YOF [Pnma] by r²SCAN => bulk-to-shear modulus ratio 2.12, speed of sound (longitudinal) 6.49 km s⁻¹, shear sound velocity 3.49 km s⁻¹, Debye-averaged speed of sound 3.89 km s⁻¹, Debye temperature θD 484 K, minimum lattice thermal conductivity 1.3 W/(m·K)